DFT results

Compound; Symmetry; Case; Functional; Volume [Å³ per atom]
ZnSr2NAs; P21/m; -; PET-OMat-S (machine-learned potential); 23.2
B2ClBr5; Pm; at 2 GPa; HSE06+D3; 26.6